BaScAuSe3 [P21/m], (010) surface, 8.1 Å film | r²SCAN+SOC (remark: doubtful: it includes the strain energy of another functional's geometry) | surface energy per unit area: 0.47 J m-2